[HSE06] monoclinic HfO2 (P21/c), Mg on Hf's site next to W on Hf's site: binding energy (positive if they attract) (Mg_Hf(-2) + W_Hf(+2) → Mg_Hf–W_Hf(0)) = 1.19 eV, binding energy (positive if they attract) (Mg_Hf(-2) + W_Hf(+1) → Mg_Hf–W_Hf(-1)) = 0.69 eV, binding energy (positive if they attract) (Mg_Hf(-2) + W_Hf(0) → Mg_Hf–W_Hf(-2)) = 0.16 eV, binding energy (positive if they attract) (Mg_Hf(-2) + W_Hf(-1) → Mg_Hf–W_Hf(-3)) = -0.29 eV